Calculated properties

* the reactant complex of the gas-phase protolysis WO2Cl2 + CH3CH2OH → WO2(CH3CH2O)Cl + HCl, singlet: ωB97X-D3(BJ) interatomic distance R(W-Cl) for the bond cleaved during the reaction 2.35 Å, MBO of the W–Cl bond that breaks in the reaction 0.89, interatomic distance R(H-O) for the bond cleaved during the reaction 0.97 Å, MBO of the H–O bond that breaks in the reaction 0.93, distance between the W and O atoms that become bonded in the reaction 2.24 Å, Mayer bond order of the W–O bond formed in the reaction 0.35
* gas-phase abstraction from WCl5 by GeH3 to form WCl4 and GeH3Cl: ωB97X-D3(BJ) length of the first reactant's tungsten–chlorine bond undergoing reaction 2.30 Å, W–Cl Mayer bond order in the first reactant (reacting bond) 1.10, first reactant's Hirshfeld charge on tungsten 0.51 e